Computed values

formula, symmetry, case, theory, sum of Ag atomic spin populations [electrons], sum of F atomic spin populations [electrons], sum of O atomic spin populations [electrons], sum of Zn atomic spin populations [electrons]
wurtzite zinc(II) oxide, P63mc, "substitutional Ag on the Zn site adjacent to substitutional F on the O site (Ag_Zn–F_O), charge +1, spin 1/2, about Cs symmetry", HSE06, 0.43, 0.00, 0.56, 0.02